* diamond cubic Si in Fd-3m, Cr on Si's site, charge -1, spin 3/2, about C3v symmetry, nucleus: Si with 4 Si at 2.32 to 2.36 Å, 3.8 Å from the atom with the most spin, mean of 3 alike: r²SCAN on HSE06 geometries (remark: the isotropic part lacks core polarization) isotropic hyperfine constant a(²⁹Si) -3.61 MHz, ²⁹Si anisotropic hyperfine parameter b (with A∥ = a + 2b) 0.20 MHz